Computed values

- Zr3CuN (space group Cmcm): HSEsol density of states within about 0.2 eV of the Fermi level 0.494 states/eV per atom
- V₁₀NbW (space group P2/m, #10): r²SCAN volume 13.9 Å³ per atom